Computed values

When InAl3BP5 (space group R3m) (cell parameters taken from InAl3BAs5) is calculated with DFT-PBEsol, the computed smallest direct gap is 0.184 eV.